Formula, System, Theory, Remark, Result
"SiHCl₂(a) → SiHCl(a) + Cl(a) on the Si-terminated (111) face of TiSi₂, Strukturbericht C54", -, harmonic transition-state theory on r2SCAN+rVV10//rev-vdW-DF2, the same calculation in rev-vdW-DF2 missed its lab check on barriers, "log10(kf/s⁻¹) at 200 °C 10.5; log10(kf/s⁻¹) at 300 °C 10.8; log10(kf/s⁻¹) at 400 °C 11.1; 300 °C reverse rate constant per site at unit coverages, log10(k/s⁻¹) 9.8"
acetylacetonate transfer from adsorbed Zn(acac) to the Ir(111) surface to leave a bare Zn adatom, acac: acetylacetonate, harmonic transition-state theory on optB88-vdW//rev-vdW-DF2, the same calculation in rev-vdW-DF2 missed its lab check on barriers, "log10(kf/s⁻¹) at 200 °C 7.2; log10(kf/s⁻¹) at 300 °C 8.3; log10(kf/s⁻¹) at 400 °C 9.1; 300 °C reverse rate constant per site at unit coverages, log10(k/s⁻¹) 10.5"
RuH(PF₃)* ⟶ RuH* + PF₃* dissociation on the mixed Ru/Si-terminated (110) facet of RuSi (CsCl type), -, harmonic transition-state theory on optB88-vdW//rev-vdW-DF2, the same calculation in rev-vdW-DF2 missed its lab check on barriers, "log10(kf/s⁻¹) at 200 °C 1.0; log10(kf/s⁻¹) at 300 °C 3.0; log10(kf/s⁻¹) at 400 °C 4.4; 300 °C reverse rate constant per site at unit coverages, log10(k/s⁻¹) 6.1"
the reaction Ru(CO)3* → Ru(CO)2* + CO* on Ru(10-11), -, harmonic transition-state theory on optB88-vdW//rev-vdW-DF2, "the same calculation in rev-vdW-DF2 missed its lab check on barriers; a ligand is bound by another atom than usual; the barrier may be too low, as DFT didn't follow the whole path; an earlier saddle may be higher", log10(kf/s⁻¹) at 200 °C 13.0; log10(kf/s⁻¹) at 300 °C 13.1; log10(kf/s⁻¹) at 400 °C 13.1
AlHCl* → AlCl* + H* on Rh(111), -, harmonic transition-state theory on rev-vdW-DF2, this method missed its lab check on barriers; a bond is so stretched that an adsorbate may be little more than its pieces, log10(kf/s⁻¹) at 200 °C 13.0; log10(kf/s⁻¹) at 300 °C 13.1; log10(kf/s⁻¹) at 400 °C 13.1
formation of Mo(NH₃)* and (CH₃)₃CN* from Mo((CH₃)₃CN)(NH₃)* on the Mo/N-terminated (001) facet of β-phase Mo₂N, -, harmonic transition-state theory on r2SCAN+rVV10//rev-vdW-DF2, "the same calculation in rev-vdW-DF2 missed its lab check on barriers; the program warned about an electronic state; the barrier may be too low, as DFT didn't follow the whole path", "log10(kf/s⁻¹) at 200 °C 2.7; log10(kf/s⁻¹) at 300 °C 4.7; log10(kf/s⁻¹) at 400 °C 6.1; 300 °C reverse rate constant per site at unit coverages, log10(k/s⁻¹) 6.3"
NH₂NH* → NH₂N* + H* on Mo(111), -, harmonic transition-state theory on optB88-vdW//rev-vdW-DF2, the same calculation in rev-vdW-DF2 missed its lab check on barriers, "log10(kf/s⁻¹) at 200 °C 2.4; log10(kf/s⁻¹) at 300 °C 4.3; log10(kf/s⁻¹) at 400 °C 5.6; 300 °C reverse rate constant per site at unit coverages, log10(k/s⁻¹) 0.7"
OSiO* → SiO* + O* on Al/Co-terminated CoAl(110), -, harmonic transition-state theory on rev-vdW-DF2, this method missed its lab check on barriers, "log10(kf/s⁻¹) at 200 °C 8.2; log10(kf/s⁻¹) at 300 °C 9.0; log10(kf/s⁻¹) at 400 °C 9.6; 300 °C reverse rate constant per site at unit coverages, log10(k/s⁻¹) 10.2"